a (110) superlattice of rutile TiO2 and ZrO2, 1 and 3 cation planes in turn, stress-free, space group Pm, the ideal rutile cell's axes a ≤ b, single domain at 0 K and fixed strain / r2SCAN+rVV10 with PBEsol's Born charges and ε∞ (remark: this method missed its lab check; the cell is polar, so this may be a frozen ferroelectric's response; undoped rutile TiO2 comes out much too soft) / permittivity between fields of ±1 MV/cm (normal to the layers): 39.0 / polarization induced by 1 MV/cm (normal to the layers): 3.37 μC/cm² / energy density stored at 1 MV/cm (normal to the layers): 1.67 J/cm³
Pt(111)/wz-Al0.67Sc0.33N(0001)/Pt(111) heterostructure under short-circuit conditions, 8 cation planes thick, ordered alloy with zigzag chains of the rarer cation, fcc Pt strained to fit the film, abrupt single-domain model, with 1/3 N added for each outermost cation at its top interface, polarized away from the top interface / TASK on r2SCAN+rVV10 geometries (remark: the same calculation in HSE06 missed its lab check) / electron barrier (interface that the polarization points away from): 2.79 eV / electron barrier (interface that the polarization points toward): 2.64 eV / hole barrier (interface that the polarization points away from): 1.14 eV / hole barrier (interface that the polarization points toward): 1.29 eV